formula, symmetry, system, theory, remark, ΔE_sub [eV]
inverse Heusler CoFe2Ge, -, "Co-site Mn (MnCo), 1 in 8", PBEsol, -, 0.4
AlPtCa, P4/nmm, "Ca-site Na (NaCa), 1 in 8", PET-OMat-S (machine-learned potential), -, 1.0
AlCuAu, Ama2, "Au-site In (InAu), 1 in 12", PBEsol, doubtful, 1.1
Bi2Sc2K2Se, I4/mmm, "Se-site Sb (SbSe), 1 in 5", TM, doubtful: it includes the strain energy of another functional's geometry, 2.8